At the r2SCAN level, BiCSbY4 [Cmcm, #63] shows an average distance between Bi and its 9 nearest neighbours of 3.345 Å.

According to r2SCAN, BiCo2Nb6Sb [Pm, #6] has an average distance between Bi and its 9 nearest neighbours of 2.989 Å and an average distance between Sb and its 9 nearest neighbours of 2.938 Å.